Simulation summary

Formula & Case & Method & Remark & Electric quadrupole interaction constant C_Q(⁶⁷Zn) [MHz] \\
\hline
amorphous InGaZnO4 of low density (5.53 g/cm³) & Zn atom (bonded to 4 O; to 5 O without the defect; 2.25 Å from the defect) at an O vacancy (charge 0; the missing O was bonded to 1 Ga and 3 Zn; nearest metals Zn at 1.7 Å, Ga at 1.8 Å, Zn at 2.2 Å, Zn at 3.3 Å and Zn at 3.5 Å) & LAK on r2SCAN geometries & such values missed their lab check; a learned potential made the glass & -33.4 \\